First-principles data

With r2SCAN+rVV10, we obtain for AgAuGa2Te4 (I-4) an energy above hull of 21 meV/atom, a cohesive energy of 3.14 eV/atom, a density of 6.65 g/cm³ and a formation energy with spin-orbit coupling of -0.250 eV/atom.
With r2SCAN+rVV10, we obtain for triclinic CH6Br3MnP (No. 1) an electrons per atom (filled shells, Br 4p) of 5.6 and a band centre from the valence band top (filled shells, Br 4p) of -2.13 eV.